formula	space group	functional	remark	net magnetization [μB/atom]
trigonal Nb4 O15 Sr5	No. 165	HSE06	-	0.0
tetragonal Ni15 Sb4 Zr1	No. 123	r²SCAN	-	0.1
cubic Nb1 O1 Ti3	No. 221	r²SCAN	-	0.0
orthorhombic Sb2 Te1 Y3	No. 71	r2SCAN+rVV10	-	0.0
HgAs2	P-3m1	r2SCAN+D4	-	0.0
monoclinic Ge1 O5 Sr1 Zr1	No. 15	HSE06	-	0.0
orthorhombic dicalcium ruthenate	No. 61	r2SCAN+rVV10	the magnetic order is undecided	0.3
mullite-type Bi₂Fe₂Al₂O₉	-	r²SCAN	-	0.0
tetragonal Sb1 Si2 Ti5	No. 140	r²SCAN	-	0.0
monoclinic Cs1 Mo3 O9	No. 12	r²SCAN	-	0.0
MnGe53	F-43m	r²SCAN	-	0.1
tetragonal Ga2 O6 Sr3	No. 139	r2SCAN+rVV10	-	0.0
tetragonal Si2 Ti2 V1	No. 127	r²SCAN	the magnetic order is undecided	0.0
brownmillerite dicalcium aluminate	-	HSE06	-	0.0
trigonal Ba1 O6 Ru2	No. 162	HSE06	-	0.0
tetragonal C1 Ni2 Ta2 Ti2	No. 119	r²SCAN	-	0.0